Relaxed structures from a DFT study of these cases:
- C on Ga's site with added H near the interface of Si3N4 on the polar faces of GaN
- C on Ga's site near the interface of Si3N4 on the polar faces of GaN

They can include metastable forms and reference structures, such as a clean host or a free molecule. Learned potentials proposed many of the starting structures, and made any amorphous part.

A periodic cell (CGa74H22N146Si50, charge +1, net moment 1 μB), relaxed in r2SCAN:
293
Lattice="11.4786 0 0 -0.4415 11.4701 0 -0.2932 -0.2245 23.9293" pbc="T T T"
H 7.33 10.235 0.059
N 10.172 1.209 0.467
N 0.054 6.606 0.549
N 9.192 4.391 0.701
N 7.008 1.95 0.814
N 3.856 2.69 0.849
N 0.786 3.541 0.838
N 6.164 4.967 0.784
N 2.183 8.846 0.85
N 10.552 9.612 0.816
N 4.315 11.075 0.789
N 1.697 0.395 0.88
N 3.094 5.752 0.859
N 5.3 8.07 0.926
N 8.328 7.345 0.957
N 7.444 10.379 1.053
Ga 8.755 2.48 1.254
Ga 1.82 7.006 1.339
Ga 6.543 0.251 1.438
Ga 0.417 1.657 1.362
Ga 5.708 3.159 1.414
Ga 10.969 4.841 1.405
Ga 4.783 6.246 1.415
Ga 10.163 7.809 1.35
Ga 0.845 10.152 1.428
Ga 9.257 10.951 1.357
Ga 3.387 0.881 1.464
Ga 2.605 4.065 1.46
Ga 7.872 5.556 1.492
Ga 3.938 9.324 1.499
Ga 7.031 8.592 1.615
N 0.367 1.705 3.344
N 8.812 2.484 3.282
N 10.995 4.78 3.321
N 1.748 7.063 3.326
N 10.16 7.792 3.329
N 6.539 0.183 3.403
N 3.472 0.925 3.423
N 5.675 3.259 3.382
N 2.593 3.979 3.405
N 7.922 5.572 3.438
N 4.853 6.303 3.388
N 3.927 9.346 3.424
N 0.788 10.076 3.427
N 9.243 10.891 3.36
N 7.05 8.586 3.531
Ga 1.679 0.412 4.002
Ga 10.105 1.214 4.002
Ga 7.023 1.984 3.957
Ga 3.92 2.714 4.03
Ga 0.832 3.465 3.987
Ga 9.24 4.247 3.981
Ga 6.14 5.028 4.034
Ga 3.068 5.777 3.969
Ga 0.021 6.532 3.953
Ga 2.14 8.83 4.022
Ga 10.512 9.558 4.04
Ga 7.454 10.428 4.03
Ga 8.44 7.353 4.087
Ga 5.248 8.066 4.067
Ga 4.351 11.143 4.06
N 7.01 1.997 5.931
N 0.85 3.432 5.946
N 9.245 4.276 5.935
N 3.094 5.763 5.937
N 0.122 6.391 5.876
N 1.641 0.358 5.981
N 10.094 1.2 5.967
N 3.923 2.716 5.983
N 6.202 5.076 5.977
N 5.243 8.093 6.002
N 2.124 8.838 5.971
N 7.417 10.45 5.977
N 4.329 11.149 6.003
N 8.579 7.554 6.13
N 10.34 9.398 6.122
H 10.893 7.076 6.211
Ga 6.525 0.238 6.614
Ga 3.42 0.935 6.625
Ga 0.384 1.681 6.639
Ga 8.76 2.49 6.59
Ga 5.694 3.262 6.594
Ga 2.602 3.994 6.597
Ga 11.025 4.686 6.58
Ga 7.979 5.592 6.6
Ga 4.827 6.293 6.612
Ga 1.806 7.038 6.58
Ga 6.978 8.69 6.613
Ga 3.889 9.368 6.619
Ga 9.153 10.928 6.65
Ga 0.765 10.043 6.663
C 9.764 8.196 6.767
N 9.981 7.992 8.216
N 8.742 2.513 8.537
N 5.654 3.253 8.541
N 10.979 4.792 8.516
N 7.873 5.585 8.511
N 1.705 7.094 8.509
N 6.949 8.664 8.537
N 6.516 0.218 8.57
N 3.418 0.968 8.576
N 0.372 1.73 8.604
N 2.568 4.021 8.551
N 4.775 6.298 8.552
N 3.865 9.366 8.553
N 0.783 10.135 8.607
N 9.169 10.945 8.588
Ga -0.093 6.627 9.01
Ga 9.194 4.31 9.129
Ga 8.284 7.386 9.084
Ga 10.068 1.256 9.213
Ga 6.975 1.997 9.199
Ga 3.886 2.752 9.219
Ga 0.831 3.519 9.245
Ga 6.112 5.027 9.165
Ga 2.998 5.797 9.2
Ga 5.198 8.093 9.157
Ga 2.117 8.859 9.231
Ga 7.403 10.429 9.217
Ga 4.292 11.151 9.19
Ga 1.687 0.444 9.294
Ga 10.499 9.722 9.261
N 9.183 4.354 11.041
N -0.106 6.682 10.95
N 8.342 7.403 10.991
N 10.047 1.259 11.143
N 6.127 5 11.108
N 2.981 5.814 11.138
N 5.227 8.057 11.082
N 4.257 11.105 11.12
N 6.978 1.977 11.159
N 3.882 2.767 11.17
N 0.812 3.549 11.231
N 2.132 8.847 11.174
N 7.406 10.413 11.169
N 1.694 0.438 11.262
N 10.527 9.755 11.282
Ga 10.945 4.905 11.613
Ga 6.452 0.175 11.729
Ga 8.758 2.58 11.703
Ga 7.861 5.643 11.7
Ga 4.776 6.262 11.712
Ga 10.073 7.919 11.72
Ga 6.983 8.6 11.697
Ga 5.652 3.23 11.784
Ga 1.641 7.067 11.781
Ga 3.917 9.296 11.765
Ga 3.465 0.975 11.876
Ga 0.335 1.73 11.857
Ga 2.591 4.064 11.93
Ga 9.104 11.018 11.878
Ga 0.913 10.115 12.008
H 3.696 1.115 13.446
H 0.207 1.53 13.392
N 8.942 2.959 13.547
N 10.793 5.218 13.549
N 6.094 0.011 13.557
N 8.082 5.788 13.611
N 5.004 6.106 13.601
N 9.991 7.832 13.612
N 6.977 8.284 13.58
N 1.388 7.132 13.707
N 4.05 8.689 13.74
N 2.95 4.277 13.797
N 9.025 -0.004 13.928
N 5.577 3.137 13.868
N 1.549 9.816 13.95
H -0.011 4.551 13.96
H 6.55 3.389 14.083
Si 9.151 4.585 14.065
Si 8.395 7.428 14.143
H 4.251 9.622 14.134
Si 5.49 7.615 14.192
Si -0.225 6.846 14.254
H 0.442 2.669 14.441
Si 4.554 4.652 14.361
Si 2.372 8.335 14.47
H 9.322 10.97 14.483
Si 5.609 1.339 14.598
Si 6.958 11.176 14.621
Si 8.838 1.722 14.711
N 0.545 3.415 15.133
N 7.264 1.376 15.287
Si 2.171 3.905 15.265
Si 0.886 10.6 15.25
N 1.516 0.806 15.508
N 9.211 4.345 15.73
N 10.661 10.647 15.677
N 3.365 2.736 15.847
N 8.467 7.859 15.849
N 4.657 0.459 15.908
N 10.098 1.843 15.905
N 5.691 7.648 15.9
N 6.588 10.17 15.925
N -0.389 6.79 16.003
N 4.709 4.827 16.09
Si 10.614 3.468 16.163
N 2.798 8.037 16.157
Si -0.107 0.806 16.287
Si 3.018 1.174 16.281
H 9.043 5.126 16.35
N 1.953 5.253 16.395
Si 7.036 8.585 16.443
Si 9.803 7.582 16.895
Si 4.369 7.92 16.895
N 1.282 10.021 16.889
Si 5.269 10.858 16.922
Si 4.538 3.334 16.984
H 6.43 2.061 17.077
Si 0.499 5.751 17.148
Si 3.445 5.386 17.205
Si -0.37 10.194 17.297
N 4.242 9.57 17.523
N 11.072 4.206 17.608
Si 2.505 9.161 17.598
N 5.696 2.355 17.726
H 6.808 6.038 17.843
N 2.598 1.343 17.931
N 10.3 8.91 17.94
N -0.146 0.311 18.006
N 9.396 6.429 18.085
N 4.061 6.692 18.099
N 6.855 0.109 18.176
N 3.495 3.993 18.201
N 7.087 8.759 18.155
H 2.053 0.6 18.343
N 0.604 6.742 18.585
H 8.742 2.129 18.668
Si 7.928 5.981 18.796
Si 2.675 2.72 18.942
Si 7.375 10.351 18.886
N 9.647 2.196 19.129
Si 10.065 3.876 19.05
Si 5.918 1.263 19.156
N 8.358 4.416 19.336
N 2.109 8.84 19.334
Si 10.364 0.675 19.424
Si 10.566 6.503 19.371
N 8.982 10.662 19.51
Si 10.113 9.285 19.647
Si 6.506 8.113 19.721
Si 4.279 6.266 19.825
Si 1.607 7.257 19.938
N 4.984 -0.079 19.959
N 1.299 3.013 19.969
N 3.814 2.292 20.134
N 10.931 4.968 20.076
N 5.43 4.891 20.177
N 2.566 5.848 20.27
N 7.502 6.849 20.253
N 9.9 7.759 20.323
N 4.897 7.911 20.274
N 6.646 9.74 20.325
N 6.406 2.462 20.375
Si 7.121 4.026 20.439
N 2.149 0.305 20.511
Si 1.128 4.641 20.611
N -0.024 9.875 20.601
Si 1.722 10.05 20.585
Si 3.781 0.727 20.801
Si 4.902 3.356 20.766
Si 4.784 9.72 20.808
N 10.994 0.923 21.143
Si 1.137 1.582 21.057
H -0.384 10.687 21.119
Si 8.696 7.359 21.478
H 0.165 8.217 21.526
N 0.708 7.354 21.565
N 3.14 9.859 21.682
Si 7.26 10.077 21.928
N 8.369 0.266 22.165
N 7.375 4.286 22.181
N 0.781 4.811 22.324
N 8.205 8.728 22.341
N 4.535 3.619 22.431
N 9.553 6.013 22.376
N 5.534 10.124 22.416
H 7.568 0.811 22.506
N 4.086 0.919 22.48
Si 9.811 1.238 22.505
N 1.687 2.277 22.545
N 10.128 3.014 22.541
H 5.507 6.107 22.588
Si -0.155 6.221 22.645
Si 8.977 4.382 22.845
Si 0.395 3.331 23.044
Si 5.806 4.707 22.956
Si 4.056 10.806 22.962
Si 3.443 2.386 23.053
H 10.191 9.385 23.723
H 5.072 7.917 23.837
H 1.935 8.655 23.756
H 7.968 7.282 23.876

A periodic cell (CGa74H22N146Si50, charge +1, net moment 1 μB), relaxed in r2SCAN:
293
Lattice="11.4786 0 0 -0.4415 11.4701 0 -0.2932 -0.2245 23.9293" pbc="T T T"
H 7.318 10.225 0.063
N 10.171 1.203 0.464
N 0.051 6.598 0.547
N 9.191 4.379 0.703
N 7.005 1.944 0.824
N 0.78 3.536 0.841
N 6.158 4.958 0.789
N 2.177 8.835 0.85
N 10.556 9.599 0.803
N 4.309 11.068 0.789
N 1.693 0.39 0.882
N 3.851 2.685 0.854
N 3.081 5.744 0.858
N 8.332 7.322 0.945
N 5.286 8.055 0.916
N 7.441 10.364 1.058
Ga 8.755 2.473 1.256
Ga 9.267 10.94 1.332
Ga 6.533 0.244 1.426
Ga 0.416 1.655 1.366
Ga 5.7 3.153 1.418
Ga 10.968 4.842 1.421
Ga 4.769 6.232 1.418
Ga 1.807 6.997 1.359
Ga 10.166 7.797 1.354
Ga 0.844 10.144 1.427
Ga 3.38 0.877 1.468
Ga 2.596 4.061 1.469
Ga 7.871 5.538 1.496
Ga 3.929 9.314 1.495
Ga 7.025 8.556 1.578
N 0.365 1.702 3.348
N 8.806 2.467 3.289
N 10.984 4.78 3.329
N 1.73 7.058 3.332
N 10.158 7.785 3.316
N 9.255 10.875 3.344
N 6.54 0.163 3.404
N 3.471 0.919 3.428
N 5.669 3.249 3.39
N 2.585 3.975 3.412
N 7.917 5.555 3.439
N 4.841 6.291 3.39
N 3.925 9.34 3.421
N 0.792 10.072 3.425
N 7.045 8.542 3.508
Ga 7.462 10.365 3.88
Ga 1.673 0.406 4.005
Ga 10.11 1.204 3.997
Ga 7.016 1.976 3.95
Ga 3.908 2.712 4.037
Ga 0.819 3.474 4.004
Ga 9.243 4.236 3.989
Ga 6.135 5.024 4.035
Ga 3.046 5.778 3.986
Ga 2.134 8.814 4.024
Ga 10.527 9.531 4.04
Ga 0.005 6.532 4.058
Ga 8.461 7.329 4.084
Ga 5.236 8.052 4.053
Ga 4.343 11.132 4.057
H 8.026 0.066 5.637
N 7.002 1.966 5.946
N 9.238 4.259 5.939
N 3.1 5.774 5.946
N 0.066 6.433 5.916
N 7.474 10.555 5.931
N 1.624 0.349 5.986
N 10.084 1.184 5.972
N 3.917 2.713 5.99
N 0.841 3.426 5.956
N 6.203 5.079 5.979
N 5.256 8.115 5.991
N 2.136 8.827 5.97
N 4.292 11.14 6.006
N 8.576 7.593 6.124
N 10.375 9.376 6.118
Ga 3.382 0.943 6.631
Ga 0.382 1.694 6.643
Ga 8.765 2.494 6.608
Ga 5.686 3.276 6.596
Ga 2.588 4.01 6.593
Ga 11.032 4.766 6.561
Ga 7.991 5.588 6.593
Ga 4.819 6.296 6.612
Ga 1.714 7.02 6.561
Ga 6.979 8.647 6.615
Ga 3.869 9.35 6.628
Ga 6.374 0.292 6.715
Ga 0.783 10.017 6.664
Ga 9.294 10.898 6.706
C 9.767 8.199 6.773
N 9.988 7.988 8.209
N 5.656 3.256 8.543
N 10.979 4.781 8.521
N 7.877 5.595 8.505
N 1.713 7.095 8.511
N 6.957 8.691 8.519
N 6.501 0.221 8.615
N 3.414 0.968 8.583
N 0.372 1.727 8.61
N 8.739 2.51 8.55
N 2.571 4.023 8.553
N 4.784 6.308 8.552
N 3.866 9.369 8.56
N 0.785 10.131 8.612
N 9.181 10.942 8.613
Ga -0.096 6.628 8.969
Ga 9.203 4.317 9.127
Ga 8.3 7.394 9.078
Ga 10.074 1.263 9.229
Ga 6.976 2.016 9.223
Ga 3.881 2.758 9.223
Ga 0.828 3.525 9.24
Ga 6.117 5.035 9.164
Ga 2.996 5.804 9.194
Ga 5.199 8.1 9.16
Ga 2.114 8.846 9.234
Ga 7.412 10.437 9.232
Ga 4.265 11.145 9.223
Ga 1.68 0.441 9.302
Ga 10.51 9.701 9.282
N -0.108 6.686 10.936
N 9.18 4.356 11.042
N 8.338 7.408 10.986
N 6.127 5.002 11.107
N 2.984 5.817 11.136
N 5.231 8.062 11.082
N 4.252 11.105 11.142
N 10.047 1.261 11.154
N 6.977 1.98 11.173
N 3.882 2.767 11.174
N 0.813 3.551 11.233
N 2.133 8.848 11.179
N 7.407 10.418 11.176
N 1.693 0.439 11.271
N 10.53 9.755 11.297
Ga 10.946 4.912 11.602
Ga 6.451 0.178 11.74
Ga 8.76 2.586 11.71
Ga 7.861 5.646 11.699
Ga 4.775 6.263 11.711
Ga 10.076 7.913 11.72
Ga 6.985 8.602 11.704
Ga 5.649 3.235 11.792
Ga 1.635 7.066 11.774
Ga 3.915 9.291 11.776
Ga 3.46 0.981 11.889
Ga 0.337 1.736 11.864
Ga 2.59 4.069 11.929
Ga 9.108 11.019 11.891
Ga 0.915 10.114 12.017
H 0.208 1.531 13.398
H 3.698 1.123 13.458
N 10.793 5.217 13.545
N 6.095 0.012 13.565
N 8.942 2.96 13.552
N 8.082 5.789 13.61
N 5.006 6.106 13.601
N 9.99 7.83 13.613
N 6.978 8.284 13.583
N 1.387 7.131 13.706
N 4.051 8.686 13.744
N 2.951 4.277 13.799
N 9.024 -0.004 13.934
N 5.577 3.138 13.873
H -0.01 4.55 13.952
N 1.552 9.814 13.955
H 6.551 3.391 14.089
Si 9.153 4.586 14.064
Si 8.396 7.428 14.145
H 4.251 9.619 14.14
Si 5.491 7.612 14.196
Si -0.225 6.843 14.254
H 0.442 2.669 14.442
Si 4.553 4.652 14.363
Si 2.371 8.331 14.473
H 9.322 10.971 14.49
Si 5.608 1.34 14.605
Si 6.958 11.177 14.629
Si 8.838 1.723 14.716
N 0.546 3.415 15.134
N 7.264 1.377 15.293
Si 2.172 3.904 15.266
Si 0.887 10.598 15.255
N 1.516 0.805 15.51
N 9.213 4.347 15.73
N 10.661 10.646 15.679
N 3.365 2.735 15.849
N 4.657 0.458 15.913
N 10.099 1.843 15.908
N 5.692 7.646 15.903
N 8.467 7.857 15.851
N 6.588 10.169 15.929
N -0.389 6.789 16.004
N 4.708 4.828 16.092
Si 10.615 3.469 16.163
N 2.798 8.034 16.159
Si -0.107 0.805 16.289
Si 3.017 1.173 16.284
H 9.044 5.127 16.352
N 1.952 5.252 16.397
Si 7.036 8.583 16.446
Si 9.803 7.579 16.897
Si 4.369 7.917 16.898
N 1.281 10.018 16.892
Si 5.268 10.855 16.926
Si 4.537 3.334 16.987
H 6.43 2.061 17.081
Si 0.499 5.75 17.15
Si 3.444 5.385 17.208
Si -0.371 10.191 17.3
N 4.241 9.567 17.526
N 11.071 4.205 17.61
Si 2.503 9.157 17.601
N 5.695 2.355 17.73
H 6.807 6.035 17.844
N 2.596 1.341 17.934
N 10.298 8.908 17.942
N -0.147 0.309 18.007
N 9.395 6.426 18.087
N 4.06 6.691 18.103
N 6.853 0.108 18.179
N 3.494 3.992 18.203
N 7.085 8.756 18.158
H 2.054 0.598 18.347
N 0.602 6.74 18.587
H 8.742 2.127 18.666
Si 7.926 5.979 18.798
Si 2.674 2.719 18.944
Si 7.373 10.348 18.889
N 9.645 2.194 19.129
Si 10.063 3.874 19.052
Si 5.916 1.262 19.16
N 8.356 4.414 19.339
N 2.108 8.837 19.337
Si 10.363 0.672 19.425
Si 10.565 6.5 19.373
N 8.98 10.66 19.512
Si 10.111 9.282 19.649
Si 6.504 8.11 19.724
Si 4.277 6.263 19.829
Si 1.605 7.254 19.942
N 4.981 -0.081 19.962
N 1.297 3.01 19.971
N 3.812 2.289 20.136
N 10.93 4.965 20.078
N 5.428 4.888 20.181
N 2.564 5.845 20.272
N 7.5 6.846 20.254
N 9.898 7.756 20.324
N 4.896 7.909 20.277
N 6.644 9.738 20.327
N 6.404 2.459 20.379
Si 7.119 4.024 20.443
N 2.147 0.302 20.513
Si 1.126 4.637 20.613
N -0.026 9.872 20.603
Si 1.719 10.046 20.587
Si 3.779 0.725 20.803
Si 4.9 3.353 20.77
Si 4.783 9.717 20.81
N 10.992 0.92 21.144
Si 1.135 1.579 21.059
H -0.386 10.684 21.121
Si 8.695 7.356 21.479
H 0.162 8.212 21.527
N 0.706 7.349 21.567
N 3.139 9.854 21.684
Si 7.259 10.074 21.928
N 8.367 0.264 22.164
N 7.372 4.282 22.185
N 0.779 4.806 22.325
N 8.203 8.726 22.341
N 4.531 3.615 22.435
N 9.551 6.008 22.376
N 5.532 10.123 22.419
H 7.563 0.814 22.489
N 4.083 0.916 22.483
Si 9.81 1.237 22.503
N 1.684 2.274 22.548
N 10.126 3.01 22.54
H 5.506 6.101 22.594
Si -0.156 6.215 22.65
Si 8.975 4.376 22.849
Si 0.392 3.329 23.048
Si 5.803 4.701 22.961
Si 4.05 10.802 22.962
Si 3.438 2.382 23.057
H 10.205 9.366 23.71
H 5.043 7.893 23.826
H 1.927 8.636 23.756
H 7.981 7.241 23.862

A periodic cell (CGa74H22N146Si50, charge +1, net moment 1 μB), relaxed in r2SCAN:
293
Lattice="11.4786 0 0 -0.4415 11.4701 0 -0.2932 -0.2245 23.9293" pbc="T T T"
H 7.343 10.232 0.065
N 10.171 1.21 0.471
N 0.052 6.612 0.544
N 9.191 4.394 0.701
N 7.007 1.951 0.819
N 0.782 3.546 0.84
N 6.16 4.969 0.783
N 10.55 9.616 0.817
N 4.314 11.077 0.79
N 1.694 0.401 0.885
N 3.854 2.693 0.85
N 3.085 5.758 0.854
N 5.3 8.072 0.929
N 2.179 8.848 0.851
N 8.327 7.347 0.955
N 7.446 10.379 1.059
Ga 8.754 2.485 1.257
Ga 6.543 0.251 1.441
Ga 0.416 1.664 1.369
Ga 5.706 3.161 1.417
Ga 10.969 4.855 1.417
Ga 4.774 6.248 1.416
Ga 1.809 7.009 1.358
Ga 10.164 7.812 1.36
Ga 0.843 10.155 1.431
Ga 9.259 10.952 1.368
Ga 3.385 0.884 1.467
Ga 2.602 4.073 1.463
Ga 7.87 5.559 1.491
Ga 3.934 9.323 1.499
Ga 7.031 8.59 1.622
N 8.81 2.485 3.287
N 10.988 4.796 3.324
N 1.73 7.069 3.33
N 10.157 7.799 3.322
N 6.539 0.183 3.408
N 3.472 0.928 3.425
N 0.365 1.713 3.352
N 5.672 3.26 3.385
N 2.59 3.985 3.406
N 7.916 5.573 3.434
N 4.845 6.303 3.386
N 3.925 9.349 3.422
N 0.787 10.081 3.429
N 9.244 10.893 3.374
N 7.049 8.584 3.538
Ga 1.677 0.414 3.999
Ga 10.106 1.218 4
Ga 7.021 1.986 3.953
Ga 3.914 2.719 4.029
Ga 0.823 3.489 3.99
Ga 9.244 4.257 3.977
Ga 6.136 5.033 4.031
Ga 3.051 5.789 3.977
Ga 2.135 8.825 4.023
Ga 10.517 9.546 4.046
Ga 7.453 10.424 4.03
Ga 0.004 6.548 4.057
Ga 8.454 7.351 4.09
Ga 5.243 8.064 4.061
Ga 4.347 11.142 4.058
N 7.011 1.994 5.936
N 0.847 3.435 5.946
N 9.247 4.275 5.931
N 3.098 5.772 5.938
N 0.072 6.443 5.918
N 1.639 0.35 5.984
N 10.095 1.204 5.987
N 3.922 2.715 5.984
N 6.206 5.077 5.977
N 5.239 8.091 5.995
N 2.13 8.839 5.971
N 7.417 10.447 5.989
N 4.327 11.147 6.005
N 8.584 7.553 6.129
N 10.334 9.398 6.141
Ga 11.037 4.772 6.543
Ga 1.725 7.027 6.549
Ga 6.521 0.236 6.602
Ga 3.418 0.934 6.615
Ga 0.4 1.695 6.602
Ga 8.762 2.509 6.559
Ga 5.694 3.267 6.584
Ga 2.598 4.011 6.571
Ga 7.994 5.605 6.574
Ga 4.82 6.292 6.599
Ga 6.981 8.668 6.588
Ga 3.882 9.357 6.609
Ga 0.76 10.022 6.647
Ga 9.158 10.928 6.617
C 9.754 8.193 6.77
N 9.989 7.949 8.207
N 8.727 2.551 8.523
N 5.665 3.24 8.539
N 2.6 4.029 8.539
N 10.985 4.769 8.518
N 7.86 5.594 8.495
N 4.775 6.28 8.546
N 1.717 7.091 8.507
N 6.913 8.605 8.518
N 6.511 0.209 8.568
N 3.414 0.963 8.575
N 0.44 1.759 8.585
N 3.866 9.361 8.551
N 0.779 10.127 8.605
N 9.109 10.747 8.6
Ga -0.089 6.619 8.953
Ga 9.187 4.377 9.117
Ga 8.286 7.381 9.076
Ga 5.171 8.062 9.149
Ga 6.97 1.984 9.202
Ga 3.894 2.747 9.21
Ga 0.888 3.576 9.236
Ga 6.11 5.02 9.156
Ga 3.003 5.806 9.187
Ga 2.121 8.845 9.22
Ga 7.276 10.33 9.213
Ga 4.277 11.144 9.184
Ga 1.696 0.421 9.298
Ga 10.199 1.671 9.267
Ga 10.539 9.604 9.266
H 9.559 -0.04 9.355
N -0.109 6.681 10.928
N 9.18 4.351 11.034
N 8.338 7.397 10.988
N 10.047 1.267 11.116
N 6.126 4.993 11.105
N 2.981 5.811 11.133
N 5.223 8.05 11.079
N 4.254 11.099 11.117
N 6.976 1.969 11.16
N 3.881 2.761 11.166
N 0.815 3.545 11.228
N 2.13 8.845 11.17
N 7.397 10.404 11.159
N 1.692 0.432 11.266
N 10.528 9.747 11.284
Ga 10.946 4.911 11.601
Ga 6.445 0.168 11.729
Ga 8.735 2.59 11.712
Ga 7.854 5.641 11.701
Ga 4.772 6.255 11.71
Ga 10.072 7.903 11.719
Ga 6.977 8.584 11.701
Ga 5.646 3.228 11.783
Ga 1.635 7.063 11.768
Ga 3.913 9.288 11.763
Ga 3.469 0.972 11.875
Ga 0.358 1.729 11.869
Ga 2.598 4.066 11.93
Ga 9.101 11 11.877
Ga 0.916 10.105 12.015
H 3.692 1.11 13.445
H 0.168 1.512 13.391
N 8.948 2.958 13.544
N 10.794 5.215 13.541
N 6.095 0.008 13.556
N 8.082 5.785 13.609
N 5.008 6.102 13.599
N 9.989 7.828 13.61
N 6.977 8.281 13.58
N 1.387 7.13 13.7
N 4.05 8.684 13.738
N 2.953 4.276 13.796
N 9.03 -0.008 13.908
N 5.578 3.132 13.868
N 1.549 9.812 13.949
H -0.008 4.548 13.95
H 6.551 3.386 14.083
Si 9.156 4.586 14.062
Si 8.395 7.425 14.145
H 4.249 9.617 14.133
Si 5.488 7.611 14.193
Si -0.223 6.843 14.253
H 0.447 2.662 14.446
Si 4.555 4.649 14.362
Si 2.372 8.329 14.469
H 9.329 10.969 14.466
Si 5.612 1.335 14.6
Si 6.961 11.17 14.616
Si 8.843 1.721 14.709
N 0.547 3.415 15.129
Si 0.885 10.596 15.25
N 7.272 1.37 15.28
Si 2.173 3.905 15.265
N 1.516 0.804 15.501
N 9.213 4.34 15.726
N 10.66 10.645 15.673
N 3.365 2.734 15.844
N 8.467 7.855 15.848
N 4.66 0.459 15.905
N 10.103 1.841 15.897
N 5.691 7.647 15.9
N 6.592 10.168 15.922
N -0.39 6.787 16
N 4.709 4.826 16.089
Si 10.617 3.466 16.162
N 2.797 8.034 16.154
Si -0.105 0.802 16.287
Si 3.017 1.173 16.279
H 9.04 5.118 16.349
N 1.953 5.253 16.392
Si 7.037 8.582 16.445
Si 9.803 7.578 16.896
Si 4.368 7.918 16.895
N 1.281 10.018 16.886
Si 5.271 10.856 16.923
Si 4.537 3.333 16.985
H 6.434 2.064 17.081
Si 0.5 5.75 17.148
Si 3.444 5.385 17.206
Si -0.372 10.191 17.296
N 4.241 9.569 17.518
N 11.073 4.204 17.606
Si 2.503 9.159 17.598
N 5.694 2.355 17.725
H 6.81 6.035 17.84
N 2.595 1.342 17.927
N 10.297 8.908 17.937
N -0.147 0.309 18.003
N 9.397 6.424 18.083
N 4.06 6.692 18.098
N 6.853 0.109 18.174
N 3.492 3.991 18.198
N 7.085 8.759 18.154
H 2.06 0.596 18.346
N 0.603 6.742 18.582
H 8.732 2.129 18.689
Si 7.927 5.979 18.796
Si 2.675 2.718 18.943
Si 7.373 10.351 18.887
N 9.649 2.195 19.123
Si 10.064 3.875 19.05
Si 5.912 1.263 19.159
N 8.358 4.414 19.336
N 2.108 8.839 19.332
Si 10.365 0.674 19.426
Si 10.567 6.501 19.372
N 8.981 10.662 19.507
Si 10.11 9.284 19.647
Si 6.505 8.112 19.724
Si 4.278 6.264 19.827
Si 1.606 7.256 19.939
N 4.981 -0.081 19.957
N 1.3 3.011 19.97
N 3.82 2.287 20.126
N 10.933 4.966 20.073
N 5.429 4.889 20.172
N 2.565 5.847 20.267
N 7.501 6.847 20.25
N 9.897 7.758 20.32
N 4.896 7.911 20.273
N 6.645 9.74 20.325
N 6.407 2.46 20.374
Si 7.121 4.026 20.442
N 2.147 0.305 20.509
Si 1.128 4.639 20.613
N -0.025 9.876 20.596
Si 1.721 10.05 20.584
Si 3.78 0.724 20.802
Si 4.902 3.355 20.766
Si 4.783 9.719 20.811
N 10.993 0.921 21.144
Si 1.135 1.582 21.06
H -0.386 10.686 21.116
Si 8.696 7.357 21.479
H 0.164 8.215 21.522
N 0.706 7.352 21.559
N 3.139 9.86 21.681
Si 7.259 10.077 21.93
N 8.368 0.266 22.166
N 7.372 4.287 22.182
N 0.779 4.81 22.323
N 8.204 8.728 22.337
N 4.532 3.619 22.429
N 9.553 6.011 22.371
N 5.532 10.125 22.415
H 7.568 0.81 22.51
N 4.084 0.92 22.48
Si 9.81 1.238 22.511
N 1.685 2.279 22.546
N 10.126 3.013 22.54
H 5.503 6.105 22.584
Si -0.155 6.221 22.65
Si 8.975 4.382 22.849
Si 0.392 3.333 23.048
Si 5.803 4.707 22.958
Si 4.054 10.808 22.965
Si 3.441 2.387 23.056
H 10.189 9.392 23.725
H 5.074 7.918 23.84
H 1.929 8.651 23.758
H 7.966 7.287 23.874
